| Compound | System | Method | Remark | log10 of the Ru(0001)/SiOCH uptake rate ratio at 150 °C | log10 of the Ru(0001)/SiOCH uptake rate ratio at 250 °C | log10 of the Ru(0001)/SiOCH uptake rate ratio at 350 °C |
|---|---|---|---|---|---|---|
| bare Ru(0001) versus methylated amorphous SiO2 (a model of SiOCH), with 2.8 Si-CH3 and 1.4 OH per nm² | initial uptake of bis(2,4-dimethylpentadienyl)ruthenium after the inhibitor bis(dimethylamino)dimethylsilane (100 Pa; a layer with a one-molecule gap in each cell wherever it stays, which leaves SiOCH with none), precursor at 10 Pa | transition-state theory on r²SCAN+rVV10 (no better than guessing on published processes) | this method missed its lab check on sticking probabilities; first steps on ideal surfaces, not a film's selectivity; one patch of a glass that a learned potential made; the slab may have a lower form; this approach missed its lab check on selectivity; uptake on Ru(0001) may be too high; uptake on SiOCH may be too low | 10.8 | 9.5 | 8.7 |